amorphous SiO2 with 4.1 OH per nm², TiBr4 adsorbed, 1.45 nm² cell, gas at 10 Pa / transition-state theory on r2SCAN+rVV10 (remark: not checked against measurements; one patch of a glass that a learned potential made; the reference surface relaxed to a lower form; the slab has a lower form) / lg θ_eq for molecular adsorption at 250 °C, with no reactions considered: -7.0